Simulation summary

r2SCAN+D3(BJ) run on titanium dichloride (space group R3m, rhombohedral), two-dimensional structure, 2 layers finished: harmonic average of the effective mass of holes over crystal directions = 0.601 mₑ
r2SCAN+SOC run on CsTcCl6 (space group R-3m), neutral Tc vacancy, 32-atom cell finished: N(E) within ~0.4 eV of EF = 1.168 states/eV per atom
MN15-L run on LaZnSi (space group P63/mmc, hexagonal), neutral interstitial Zn (Zn_i), 24-atom cell finished: N(E) within ~0.4 eV of EF = 0.443 states/eV per atom
PBEsol run on MgNi4As2(001) surface (space group P42/mnm, tetragonal), 7.3 Å film finished: E_vac − EF = 4.74 eV
r²SCAN run on ZnCd3As4O14 (space group P1, triclinic) (remark: doubtful: the cell and its end members may not have kept one structure) finished: ΔH_mix relative to Zn2As2O7 (P-1) and Cd2As2O7 (P-1) = 0.532 meV per atom
SevenNet-l3i5+D3(BJ) (machine-learned potential) run on ordered Ba0.75Sr0.25O2 (space group Immm, orthorhombic) finished: ω_max(Γ) of the simulation cell = 856.5 cm-1
LDA run on BaAl2Sn2 (space group I4/mmm, tetragonal), neutral Sn-on-Al antisite (Sn_Al), 25-atom cell, from the pure elements (remark: doubtful: it includes the strain energy of another functional's geometry) finished: formation energy E_f = 0.24 eV
PBEsol run on Sc4RuCo (space group I422, tetragonal) finished: E_f = -0.34 eV atom⁻¹
r2SCAN+rVV10 run on CoNiSi2(010) surface (space group Pmc21, orthorhombic), 17.3 Å film finished: E_vac − EF = 4.21 eV
r²SCAN run on AlNbC2(11-20) surface (space group R-3m, rhombohedral), 9.3 Å film finished: E_vac − EF = 4.32 eV
AM05 run on Mg2C3 (space group Pnnm), (001) surface, 5.6 Å film (remark: doubtful: it includes the strain energy of another functional's geometry) finished: γ_surf = 1.15 J/m²
LDA run on Ti7AgC8 (space group P4/mmm, tetragonal), far pair finished: N(E) within ~0.4 eV of EF = 0.247 states/eV per atom